DFT results

crystal & symmetry & system & theory & remark & result \\
\hline
Cu(OAc)(s) & - & polymeric chains, space group P21/m, 4 formula units in the primitive cell & PBE0-D4//rev-vdW-DF2 & the same calculation in rev-vdW-DF2 missed its lab check on differences between like compounds; melting and decomposition are ignored; this method overstates metal-organics' vapor pressures, on average over tenfold; a free molecule has an imaginary mode & base-10 logarithm of the vapor pressure in Pa at 25 °C -7.5; base-10 logarithm of the vapor pressure in Pa at 150 °C -0.7; base-10 logarithm of the vapor pressure in Pa at 200 °C 1.0; base-10 logarithm of the vapor pressure in Pa at 250 °C 2.3; T_sub at a vapor pressure of 1 Torr 516 K \\
wurtzite ZnO & P63mc & Cu on Zn's site next to interstitial H, charge +1, spin 1/2, about Cs symmetry & DFT-HSE06 & - & total spin-up minus spin-down population of the Cu atoms 0.71 electrons; total spin-up minus spin-down population of the H atoms -0.01 electrons; total spin-up minus spin-down population of the O atoms 0.28 electrons; total spin-up minus spin-down population of the Zn atoms 0.01 electrons \\
Pca2₁ Hf0.5Zr0.5O2 with 6.25% Ba on cation sites, compensated by vacancies on 3.12% of O sites & - & (001) film, +2% biaxial strain, one Hf15Zr15Ba2O62 SQS & HSE06 on r2SCAN+rVV10 geometries & not checked against measurements & calculated energy gap (counting any defect levels) 5.18 eV \\
perovskite CaZrO3 & - & (111) film at 0% biaxial strain, space group P21/c & DFT-PBEsol & not checked against measurements & strain energy relative to the unstrained cell 11.7 meV per formula unit; mean in-plane stress σ_∥ (tension positive) 1.6 GPa \\
a-InGaZnO (In:Ga:Zn = 10:1:1) & - & In atom (bonded to 5 O; 2.71 Å from the defect) at interstitial H (charge +1; as a hydroxyl; nearest metals In at 2.6 Å, In at 2.7 Å, In at 2.7 Å, Ga at 2.9 Å and In at 3.0 Å) & LAK on r2SCAN geometries & such values missed their lab check, which had only other elements; a learned potential made the glass & ¹¹⁵In quadrupole coupling C_Q (eQV_zz/h) -188 MHz \\
the reactant complex of the gas-phase insertion TiCpCl3 + SiH2 → Ti(SiH2Cl)CpCl2 & - & singlet & ωB97M-V//ωB97X-D3(BJ) & not checked against measurements & 298 K enthalpy referenced to the isolated reactants -81.8 kJ mol⁻¹ \\
adsorbed NO on Si-terminated NbSi2(10-12) & - & - & RPBE//rev-vdW-DF2 & the same calculation in rev-vdW-DF2 missed its lab check; the surface itself rearranges; some starts fell apart, so it may be short-lived & adsorption energy (negative values indicate binding) -1.97 eV; formation energy w.r.t. NH3(g) + H2O(g) + H2(g) 2.12 eV \\
Si(111) surface with each topmost Si atom bonded to one H atom & - & etch step (*Si)3SiBr + HF(g) → (*Si)2SiBrF + *SiH (HF breaking the Si-Si back bond), in-plane cell area of 1.15 nm² & transition-state theory on r2SCAN+rVV10 & this method missed its lab check on barriers; other bonds change too & log10 of the elementary-step rate per free surface site in s⁻¹ from the gas at p = 1 Torr and T = 25 °C -26.4; log10 of the elementary-step rate per free surface site in s⁻¹ from the gas at p = 1 Torr and T = 250 °C -13.9; log10 of the elementary-step rate per free surface site in s⁻¹ from the gas at p = 1 Torr and T = 600 °C -7.2; log10(k/s⁻¹) for barrier crossing from the adsorbed state at 25 °C -20.7; log10(k/s⁻¹) for barrier crossing from the adsorbed state at 250 °C -6.9 \\
bixbyite In2O3 & Ia-3 & interstitial O, net spin 1 μB at charge -1 and 0 μB at charge -2 & DD-r2SCAN & one charge is never the lowest (negative U) & generalized coordinate change ΔQ, charge states -1/-2 3.55 amu^½ Å; largest atomic displacement between the -1 and -2 charge states 0.23 Å \\
surface step CH2C(C)O* + O* → CHC(C)O* + OH* on the (321) face of molybdenum & - & - & r2SCAN+rVV10//rev-vdW-DF2 & not checked against measurements & ΔE of reaction with adsorbates at infinite separation 0.29 eV \\
gas-phase dissociative ionization e⁻ + HfI(NMe2)2 → HfI(NMe2) + NMe2⁺ + 2 e⁻ & - & - & PBE0-D3(BJ)//ωB97X-D3(BJ) & not checked against measurements; a ground state's spin is unsure; the ion is taken intact, though it has a lower isomer & thermodynamic threshold energy at 0 K 12.66 eV \\
quartz (O2Si) & P3221, trigonal & selenium substituting for oxygen, charge -1, spin 1/2, about C1 symmetry, nucleus: O with 2 Si at 1.60 to 1.61 Å, 3.47 Å from the atom with the most spin & DFT-HSE06 & this charge is never the stable one & ¹⁷O A-tensor eigenvalue of smallest magnitude -10.3 MHz; ¹⁷O HFC principal value A_ii (second largest in magnitude) -10.3 MHz; ¹⁷O A-tensor eigenvalue of largest magnitude -12.9 MHz; A_iso^core(¹⁷O) 0.32 MHz \\